Calculated properties

Task: estimate the PBE0@PBE result for a two-dimensional structure of monoclinic ordered BiBr1.5I1.5 in Cm (layer count 2).
Answer: computed band gap 3.9 eV